| crystal | symmetry | case | method | remark | result |
|---|---|---|---|---|---|
| a-InGaO (In:Ga = 1:1) | - | O atom (bonded to 1 In and 2 Ga at 1.87 to 2.07 Å), defect-free quenched configuration #3 | HSE06 on r²SCAN geometries | such values missed their lab check; a learned potential made the glass | C_Q (e²qQ/h) of ¹⁷O 5.31 MHz |
| NiI on Al/Ni-terminated NiAl(110) | - | - | RPBE//rev-vdW-DF2 | the same calculation in rev-vdW-DF2 missed its lab check | formation energy relative to Ni(s), HI(g) and H2(g) -0.49 eV |
| amorphous oxide with a metal composition of In:Ga:Zn = 3:1:1 | - | O atom (bonded to 2 In and 1 Ga at 1.83 to 2.13 Å), defect-free quenched configuration #1 | LAK on r²SCAN geometries | such values missed their lab check; a learned potential made the glass | C_Q (e²qQ/h) of ¹⁷O 4.76 MHz |
| clean Mo(110) surface | - | O atom (bonded to C, and to Mo of the surface) of intact adsorbed tricarbonyl(2,3-dimethylbutadiene)ruthenium, 0.89 nm⁻² coverage | RPBE ΔSCF on r²SCAN+rVV10 geometries | its lab check passed, but had no case like this; at best metastable, as a reacted form is lower | O 1s XPS peak position on a Fermi-referenced binding-energy scale calibrated with one measured line 530.77 eV |
| a Ge dangling bond (backed by two Ge and one O) with added H near the interface of Al2O3 on Ge(001) | - | 0.2 Å into the Ge from interface 2, the lower (001) face of Ge against Al2O3 | HISS | one site in one model; a lower structure may be missing; not checked against measurements | passivation energy relative to H2 molecules (negative if exothermic) with the Fermi level at Ge midgap -0.74 eV |
| polar orthorhombic HfO2 (space group Pca2_1) with 3.12% of the cations replaced by Gd and 3.12% by Nb | - | fully relaxed, one Hf30GdNbO64 SQS, uniform shift-across (SA) switching path through Pbcm, O passing through the cation planes | r²SCAN | the same calculation in r2SCAN+rVV10 missed its lab check; real films switch at far lower fields | forward intrinsic coercive field (maximum-slope estimate from the switching path) 19.0 MV/cm; backward intrinsic coercive field (maximum-slope estimate from the switching path) 19.4 MV/cm |
| amorphous In-Ga-Zn oxide (In:Ga:Zn = 1:2:1) | - | O atom (bonded to 1 In and 2 Ga; 3.09 Å from the defect) at an O vacancy holding two H (charge +2; as one H on metal and a hydroxyl; the missing O was bonded to 1 In, 2 Ga and 1 Zn; nearest metals Zn at 1.8 Å, In at 2.0 Å, Ga at 2.4 Å, Ga at 2.8 Å and Ga at 3.2 Å) | r²SCAN | not checked against measurements; a learned potential made the glass; includes a lasting rearrangement of the glass; without the cell's charged background, about 0.2 eV higher per unit of positive charge; with the core hole its sign may differ | initial-state O 1s core-level binding energy shift relative to the O average in the defect-free film 0.47 eV; change in the atom's initial-state O 1s binding energy on introducing the defect 0.14 eV |
| TiN(100) (clean surface) | - | reaction [C5H7O2]* + RuO4 → [C5H7O2]O2RuO2* at a full inhibitor layer of acetylacetone (enol) (bound by Hacac → C5H7O2* + ½ H2; 3.4 per nm²), 1.78 nm² periodic slab model | r²SCAN+rVV10 | not checked against measurements | ETS − E(separated reactants) -0.60 eV; reaction energy from the separated reactants to the adsorbed products -1.98 eV |
| layered hexagonal (held flat) GaN with Sc on 25% of the cation sites | - | clamped to the wurtzite phase's (0001) plane at +2% biaxial strain, one quasi-random Ga36Sc12N48 cell | r²SCAN+rVV10 | not checked against measurements | unit-cell parameter a 3.332 Å; c-axis lattice constant 4.728 Å |
| gas-phase ion-pair formation e⁻ + SiPh(OMe)2 → Si(OMe)2⁺ + Ph⁻ + e⁻ | - | - | PBE0-D3(BJ)//ωB97X-D3(BJ) | not checked against measurements | thermochemical onset at 0 K 9.74 eV |
| Si–O bond cleavage in Si(OH)F2-OSiH3 (a cluster model of SiO2) by H2PO4⁻ in aqueous solution | - | 3 additional explicit H₂O, etchant at 1 mol L⁻¹, alternative pathway (associative) rather than the lowest found | r²SCAN-D4/SMD//B3LYP-D4 | this method missed its lab check | Gibbs free energy of activation ΔG‡ at 25 °C for the greatest climb from the reactants or any previously reached minimum 38.9 kJ/mol |
| HfMoGe | Pnma | r2SCAN structure, axes b < a < c | PBEsol + Boltzmann transport with a constant mean free path | not checked against measurements | transverse ordinary magnetoresistance Δρ/ρ0 (three-axis mean, B × mean free path = 100 T·nm) 2.7 %; transverse ordinary magnetoresistance Δρ/ρ0 (three-axis mean, B × mean free path = 1000 T·nm) 71 %; longitudinal orbital MR ratio [ρ(B) − ρ(0)]/ρ(0) at Bℓ = 100 T nm, three-axis mean 1.1 %; longitudinal orbital MR ratio [ρ(B) − ρ(0)]/ρ(0) at Bℓ = 1000 T nm, three-axis mean 23 % |
| 4H-SiC | P63mc | oxygen-on-carbon substitution paired with an oxygen-on-carbon substitution, 4H polytype, charge +2, on the C site with 4 Si at 1.88 to 1.90 Å, atom: Si with 1 O at 1.80 Å, 2 C at 1.86 Å and 1 Si at 2.37 Å, 1.8 Å from the defect | PBEsol ΔSCF on r²SCAN geometries | such values missed their lab check; the frozen core may make Si's shifts 10 to 20% too large | ΔEB(Si 2p) relative to the same site in the perfect lattice 1.24 eV; Si 2p BE shift referenced to the mean over Si sites in the pristine host 1.22 eV |
| AlN (wurtzite), B content 8.33% of cation sites | - | (0001)-oriented film at -2% biaxial strain, single Al44B4N48 special quasirandom structure, monodomain | DFT-LDA | the same calculation in r2SCAN+rVV10 missed its lab check | piezoelectric strain coefficient d33,f of a clamped thin film, normal to the film plane 2.61 pm/V |
| wurtzite Al0.67Sc0.33N with Hf on 18.8% of the cation sites and compensating vacancies on 6.25% of the cation sites | - | stress-free, one quasi-random Al20Sc16Hf9N48 cell | HSE | the same calculation in r2SCAN+rVV10 missed its lab check | kt² 45.1 % |
| NH-precovered Ir(111) (7.8 NH per nm²) with adsorbed N2 | - | periodic surface cell of 1.03 square nanometres | r²SCAN+rVV10//rev-vdW-DF2 | the same calculation in rev-vdW-DF2 missed its lab check on clean surfaces; the layer rearranges into a higher form than its reference, and a lower one may exist | Ead (negative = bound) -0.60 eV; change in E_ads with respect to the pristine surface (positive = less strongly bound) 0.17 eV |